Formula  System  Functional  Remark  ¹¹⁵In quadrupolar coupling constant C_Q [MHz]
low-density amorphous InGaZnO4 (4.75 g/cm³)  In atom (bonded to 6 O at 2.12 to 2.41 Å), quenched sample no. 5, free of defects  r2SCAN with semicore states  such values missed their lab check, which had only other elements; a learned potential made the glass  141